Calculated properties

r2SCAN+rVV10 predicts that C10H19NO6 [P1, #1] has a formation energy of -0.41 eV per atom.

r2SCAN+rVV10 predicts that BaHgPuTe3 [P21/m, #11] has a formation energy of -1.27 eV per atom.

r2SCAN+rVV10 predicts that Sr2AuP [R3m, #160] has a formation energy of -0.97 eV per atom.

DFT-r2SCAN gives VMo5B4 [P4/m, #83] a formation energy of -0.51 eV per atom.

DFT-r2SCAN gives LaNiPd [Immm, #71] a formation energy of -0.52 eV per atom.

r2SCAN+rVV10 gives Sn3SbTe2 [Immm, #71] a formation energy of -0.17 eV per atom.

DFT-r2SCAN predicts that Zr2CrSi2 [C2/m, #12] has a formation energy of -0.73 eV per atom.

r2SCAN+rVV10 predicts that TlMnZrTe3 [Cmcm, #63] has a formation energy of -0.73 eV per atom.

DFT-r2SCAN gives La2Pt3ZnGa4 [P-4m2, #115] a formation energy of -0.96 eV per atom.

DFT-r2SCAN gives CsH2ClF8 [P-1] a formation energy of -1.39 eV per atom.

r2SCAN+rVV10 gives ordered TlSn0.5Ge0.5I3 [P4mm, #99] a formation energy of -0.46 eV per atom.

r2SCAN+rVV10 gives MnThBr [P-3m1, #164] a formation energy of -0.82 eV per atom.

r2SCAN+rVV10 gives K2PmTbSe4 [P2/m, #10] a formation energy of -2.05 eV per atom.

DFT-r2SCAN predicts that Ba8Ni2Ag [C2/m] has a formation energy of 0.04 eV per atom.

DFT-r2SCAN predicts that Ni12IrZn3 [P4/mmm, #123] has a formation energy of -0.08 eV per atom.

DFT-r2SCAN predicts that MgCuSn [P63mc, #186] has a formation energy of -0.10 eV per atom.

DFT-r2SCAN gives MgIrNbO6 [P42nm, #102] a formation energy of -2.08 eV per atom.

r2SCAN+rVV10 gives La2YAlN [P4/mmm, #123] a formation energy of -0.93 eV per atom.

r2SCAN+rVV10 predicts that C10H10AgBF4N4S [P21212, #18] has a formation energy of -0.51 eV per atom.

r2SCAN+rVV10 predicts that Fr4Ca3Br10 [I4/mmm, #139] has a formation energy of -2.21 eV per atom.

DFT-r2SCAN predicts that Er3Rh4Ge13 [Pm-3n, #223] has a formation energy of -0.52 eV per atom.

r2SCAN+U gives Fe2Mo3O12 [P-1, #2] a formation energy of -1.83 eV per atom. Measurements on Fe2Mo3O12 (P21/c) find a formation enthalpy of -702 kcal/mol (298 K).

DFT-r2SCAN gives Mg8PdAg2 [C2/m, #12] a formation energy of -0.21 eV per atom.

DFT-r2SCAN gives Rh4PtAl5 [P4/mmm, #123] a formation energy of -1.12 eV per atom.

r2SCAN+U predicts that Rb2FeP2O6 [C2/m, #12] has a formation energy of -2.27 eV per atom.

r2SCAN+U gives CaLa2FeO6 [C2/m, #12] a formation energy of -2.98 eV per atom.

r2SCAN+rVV10 gives Bi2Te [P-3m1, #164] a formation energy of -0.15 eV per atom.

r2SCAN+rVV10 predicts that BiAlSe2 [R-3m, #166] has a formation energy of -0.68 eV per atom.

DFT-r2SCAN predicts that BaNi2SnSb [P4/nmm] has a formation energy of -0.49 eV per atom.

DFT-r2SCAN gives AgRhF5 [C2/c, #15] a formation energy of -1.59 eV per atom.

r2SCAN+rVV10 gives Rb3Ce2ScSe6 [C2/m, #12] a formation energy of -1.95 eV per atom.

DFT-r2SCAN gives TiFeCoZn [P-4m2, #115] a formation energy of -0.10 eV per atom.